First-principles data

* antiferrodistortive strontium titanium trioxide, (100) slab, 5.6 Å thick film: CHGNet 0.3.0 (machine-learned potential) γ_surf 0.68 J/m^2
* Ga4AlP2As3 (R3m, No. 160), (11-20) slab, 3.9 Å thick film: PET-OMat-S (machine-learned potential) γ_surf 0.51 J/m^2
* GaAlP2 (P3m1, No. 156), (11-20) slab, 5.8 Å thick film: PBEsol γ_surf 0.90 J/m^2
* zinc metaphosphate (ZnP2O6) (C2/c, No. 15), (001) slab, 7.1 Å thick film: PBE γ_surf 0.96 J/m^2